DFT results

gas-phase dissociative ionization e⁻ + ScCl2(NEtMe) → ScCl(NEtMe) + Cl⁺ + 2 e⁻ by PBE0-D3(BJ)//ωB97X-D3(BJ) (remark: not checked against measurements) => minimum energy thermochemically required for the reaction at 0 K 18.24 eV
gas-phase dissociative ionization e⁻ + n-C5H12 → nBu⁺ (rearranged) + CH3 + 2 e⁻, parent molecule: pentane by r²SCAN-D4//ωB97X-D3(BJ) => minimum energy thermochemically required for the reaction at 0 K 10.49 eV
gas-phase DI channel e⁻ + RuO2I → 2e⁻ + RuOI⁺ + O by ωB97M-V//ωB97X-D3(BJ) (remark: not checked against measurements; unsure, as CCSD(T) disagrees; a ground state's spin is unsure; spin-contaminated) => minimum energy thermochemically required for the reaction at 0 K 13.57 eV
the gas-phase ion-pair formation e⁻ + AsOI2 → AsOI⁺ + I⁻ + e⁻ by CCSD(T)//ωB97X-D3(BJ) (remark: not checked against measurements) => minimum energy thermochemically required for the reaction at 0 K 6.84 eV
electron-impact polar dissociation of ZrF gas to F⁻ + Zr⁺ by ωB97M-V//ωB97X-D3(BJ) (remark: not checked against measurements; a ground state's spin is unsure; an atom's spin-orbit lowering may be too small) => minimum energy thermochemically required for the reaction at 0 K 9.58 eV
I⁺ fragment ion production via e⁻ + ZrI3 → ZrI2 + I⁺ + 2e⁻ in the gas phase by CCSD(T)//ωB97X-D3(BJ) (remark: not checked against measurements; includes a large, rough spin-orbit shift) => minimum energy thermochemically required for the reaction at 0 K 13.97 eV
gas-phase dissociative electron attachment e⁻ + GaMe2(OtBu) → GaMe(OtBu)⁻ + CH3 by ωB97M-V//ωB97X-D3(BJ) (remark: not checked against measurements) => minimum energy thermochemically required for the reaction at 0 K 1.71 eV
gas-phase ion-pair formation e⁻ + Ga(dmae) → Ga⁺ + dmae⁻ + e⁻, dmae: 2-dimethylaminoethoxo by B2GP-PLYP-D3(BJ)//ωB97X-D3(BJ) (remark: not checked against measurements) => minimum energy thermochemically required for the reaction at 0 K 8.75 eV
dissociative electron attachment to gas-phase FeCl3 yielding FeCl2⁻ + Cl by r²SCAN-D4//ωB97X-D3(BJ) (remark: not checked against measurements) => minimum energy thermochemically required for the reaction at 0 K 0.86 eV
the gas-phase ion-pair formation e⁻ + SnCl(OH) → SnCl⁺ + OH⁻ + e⁻ by PBE0-D3(BJ)//ωB97X-D3(BJ) (remark: not checked against measurements) => minimum energy thermochemically required for the reaction at 0 K 9.50 eV
gas-phase DEA pathway from AlH(OSiH3) to the fragment anion SiH3O⁻ and its neutral counterpart AlH by ωB97M-V//ωB97X-D3(BJ) (remark: not checked against measurements) => minimum energy thermochemically required for the reaction at 0 K 0.96 eV
gas-phase dissociative electron attachment e⁻ + BEt3 → BEt2⁻ + C2H5 by r²SCAN-D4//ωB97X-D3(BJ) (remark: not checked against measurements) => minimum energy thermochemically required for the reaction at 0 K 3.81 eV
gas-phase ion-pair formation e⁻ + TaCl4(StBu) → TaCl3(StBu)⁺ + Cl⁻ + e⁻ by ωB97M-V//ωB97X-D3(BJ) (remark: not checked against measurements) => minimum energy thermochemically required for the reaction at 0 K 6.59 eV
gas-phase ion-pair formation e⁻ + GaCl(OMe) → GaCl⁻ + OCH3⁺ (rearranged) + e⁻ by B2GP-PLYP-D3(BJ)//ωB97X-D3(BJ) (remark: not checked against measurements) => minimum energy thermochemically required for the reaction at 0 K 8.53 eV
the gas-phase dissociative electron attachment e⁻ + RuOCl3 → RuOCl2 + Cl⁻ by B2GP-PLYP-D3(BJ)//ωB97X-D3(BJ) (remark: not checked against measurements; a ground state's spin is unsure) => minimum energy thermochemically required for the reaction at 0 K -1.21 eV
the gas-phase ion-pair formation e⁻ + SnH3(CF3) → SnH2(CF3)⁺ + H⁻ + e⁻ by r²SCAN-D4//ωB97X-D3(BJ) (remark: not checked against measurements) => minimum energy thermochemically required for the reaction at 0 K 10.51 eV
dissociative electron attachment to gas-phase AsO(OH) yielding As(OH)⁻ + O by ωB97M-V//ωB97X-D3(BJ) (remark: not checked against measurements) => minimum energy thermochemically required for the reaction at 0 K 4.76 eV
gas-phase ion-pair dissociation e⁻ + PBr3 → PBr2⁺ + Br⁻ + e⁻ by ωB97M-V//ωB97X-D3(BJ) (remark: not checked against measurements) => minimum energy thermochemically required for the reaction at 0 K 7.67 eV
Cl⁻ production by DEA to gas-phase ScCl3(C2H4) with ScCl2(C2H4) as the neutral fragment by ωB97M-V//ωB97X-D3(BJ) (remark: not checked against measurements) => minimum energy thermochemically required for the reaction at 0 K 0.93 eV
I⁻ production by DEA to gas-phase SiOI2 with SiOI as the neutral fragment by PBE0-D3(BJ)//ωB97X-D3(BJ) (remark: not checked against measurements) => minimum energy thermochemically required for the reaction at 0 K -0.25 eV
gas-phase ion-pair formation e⁻ + SnH(vinyl) → Sn(vinyl)⁺ + H⁻ + e⁻ by PBE0-D3(BJ)//ωB97X-D3(BJ) (remark: not checked against measurements) => minimum energy thermochemically required for the reaction at 0 K 8.67 eV
gas-phase ion-pair formation e⁻ + GaCl2(dmp) → GaCl2⁻ + dmp⁺ (rearranged) + e⁻, dmp: 3-dimethylaminopropyl by ωB97M-V//ωB97X-D3(BJ) (remark: not checked against measurements) => minimum energy thermochemically required for the reaction at 0 K 6.00 eV
ionizing electron–In(CF3)2 collision in the gas phase that yields the In(CF3) cation, a neutral CF3 fragment and 2 free electrons by B2GP-PLYP-D3(BJ)//ωB97X-D3(BJ) (remark: not checked against measurements) => minimum energy thermochemically required for the reaction at 0 K 8.76 eV
the gas-phase dissociative ionization e⁻ + WF5(NEt2) → WF5 + NEt2⁺ (rearranged) + 2 e⁻ by B2GP-PLYP-D3(BJ)//ωB97X-D3(BJ) (remark: not checked against measurements) => minimum energy thermochemically required for the reaction at 0 K 8.46 eV